Simulation summary

* intermetallic VCr(111) surface (Fd-3m, no. 227), 16.6 Å film: hybrid DFT (HSE06) calculated bandgap energy 0.00 eV
* MgRu2Ge2 (I4/mmm), (100) surface, 8.4 Å film: hybrid DFT (HSE06) calculated bandgap energy 0.00 eV
* intermetallic Mg2Hf2Pt3(10-11) surface (R-3m, no. 166), 7.8 Å film: hybrid DFT (HSE06) calculated bandgap energy 0.00 eV
* Cu2ZnGeSe4 (copper zinc germanium selenide) (Fmm2, no. 42): Hartree-Fock calculated bandgap energy 7.48 eV [expt.: Cu2ZnGeSe4 (phase not stated): band gap 1.6 eV (direct)]
* Hf4AlC2Se (P-6m2): hybrid DFT (HSE06) calculated bandgap energy 0.00 eV
* W3GeSi5, (110) film, about 9 Å thick: DFT (r2SCAN) calculated bandgap energy 0.00 eV
* LaCu3P2 (lanthanum copper phosphide) (C2/m, no. 12): HISS calculated bandgap energy 0.00 eV
* SrCaMnBiO6 (Cm, no. 8): hybrid DFT (HSE06) calculated bandgap energy 0.00 eV